Computed values

When ordered Si0.5Ge0.375Sn0.125 (space group Pmm2, #25) (+1.5% isotropic strain within the (010) plane) is calculated with SevenNet-l3i5 (machine-learned potential) (remark: without LO-TO splitting), the maximum zone-center phonon frequency (no LO-TO splitting) is 338 cm-1.
We ran SevenNet-l3i5 (machine-learned potential) on GaSnF5 (space group Immm, #71) (remark: without LO-TO splitting) and found that its maximum zone-center phonon frequency (no LO-TO splitting) is 509 cm-1.
We ran PET-OMAD-S+D3(BJ) (machine-learned potential) on Ca4Zn2As2BiSb (space group Cm, #8) (remark: without LO-TO splitting) and found that its maximum zone-center phonon frequency (no LO-TO splitting) is 248 cm-1.
We ran MACE-MPA-0 (machine-learned potential) on In4BP5 (space group I-4m2, #119) (remark: without LO-TO splitting) and found that its maximum zone-center phonon frequency (no LO-TO splitting) is 435 cm-1.